Computed values

* barium sulphate (BaSO4) in Pnma, No. 62, (001) slab, 3.6 Å slab: DFT-LDA (remark: doubtful: it includes the strain energy of another functional's geometry) surface energy 0.6 J/m2
* chromium(III) nitride (CrN) in I4/m, No. 87, (101) slab, 8.5 Å slab: SOGGA (remark: doubtful: it includes the strain energy of another functional's geometry) surface energy 1.8 J/m2
* Ca3Au8Si3 in P-1, neutral Si-on-Au antisite (site 4 of 4), 28-atom cell: r2SCAN meta-GGA density of states within about 0.4 eV of the Fermi energy 0.332 states/eV per atom
* Al4N2PAs in R3m, neutral P-on-As antisite, 32-atom cell: v2-sregTM density of states within about 0.4 eV of the Fermi energy 0.081 states/eV per atom
* InAl3N4 in Pm: r2SCAN meta-GGA lattice parameter a 5.189 Å, b-axis length 3.195 Å, c-axis lattice parameter 5.591 Å, interaxial angle β in the conventional cell 90.31 deg
* InCdAg3Au4 in Cm, No. 8: r2SCAN meta-GGA heat of formation -0.1 eV/atom
* HfZr2Zn3 in P4/mmm, (101) surface, 12.4 Å film: HSE06 hybrid DFT work function φ 3.9 eV
* FeMoV2 in P4/mmm, No. 123, neutral vanadium vacancy (Vac_V), 32-atom supercell: vdW-DF2 density of states within about 0.4 eV of the Fermi energy 0.870 states/eV per atom